Computed values

| formula | space group | system | method | result | experiment |
|---|---|---|---|---|---|
| trigonal ordered AlSe0.75S0.25 | P3m1 | - | GW (G0W0@PBE) | calculated E_g (direct) 3.345 eV | - |
| monoclinic ordered W0.5Mo0.5Se1.75Te0.25 | Pm | - | rev-vdW-DF2 | distance from tellurium to the closest atom in its first coordination shell 2.712 angstrom; d_max from Te to its first coordination shell 2.718 angstrom | - |
| SnWTe4 | - | two-dimensional crystal | GGA-PBE | average DOS within approximately ±0.2 eV of the Fermi level 0.590 states/eV per atom | - |
| rutile SnO2 | P4_2/mnm | - | GGA-PBE | E_form -1.61 eV/atom | formation enthalpy -138.8 kcal/mol (rutile) |
| monoclinic ordered VSnS3.5Se0.5 | Cm | no spin | revPBE | average DOS within approximately ±0.4 eV of the Fermi level 0.532 states/eV per atom | - |
| YScN2 | P4/mmm | -3% uniaxial strain along [100] | GGA-PBEsol | cell volume per atom 12.6 A^3/atom | - |
| V2Ir3Cu3 | P-4m2 | at 15 GPa | GGA-PBEsol | unit-cell parameter a 3.609 angstrom; c-axis length 7.446 angstrom; calculated density 14.88 g/cm^3; mean nearest-neighbor separation 2.540 angstrom | - |
| rhombohedral Ni2H | R-3m | - | optB88-vdW | magnetic moment 0.14 μB/atom | - |